Simulation summary

## CHCCHCO on the Al/Ru-terminated (110) surface of RuAl
rev-vdW-DF2 results
minimum adsorbate–surface C–Ru distance: 2.04 Å
minimum adsorbate–surface C–Al distance: 2.21 Å
minimum adsorbate–surface O–Al distance: 1.90 Å
longest carbon-hydrogen bond length in the adsorbate: 1.10 Å
d_max(C-C) within the adsorbate: 1.43 Å
C-O bond length of the adsorbed species: 1.34 Å